monoclinic Sn4Si7C (Pm, no. 6), -1% equibiaxial strain in (010) by DFT-r2SCAN → calculated band gap 0.00 eV
Zr2SeS (C2/c) by optB88-vdW → density of states within about 0.4 eV of the Fermi level 0.609 states/eV per atom